Calculated properties

Formula  Space group  Method  Result
intermetallic Ti6Nb3Fe2Co  Cmmm, No. 65  DFT (PBEsol)  mean distance from Fe to its 8 nearest neighbours 2.543 Å
intermetallic Fe2Ru3Co4Ni  Pm, No. 6  DFT (PBEsol)  mean distance from Fe to its 8 nearest neighbours 2.366 Å; mean distance from Ru to its 8 nearest neighbours 2.558 Å
intermetallic ZrV6Fe2  C2/m, No. 12  r2SCAN meta-GGA  mean distance from Fe to its 8 nearest neighbours 2.554 Å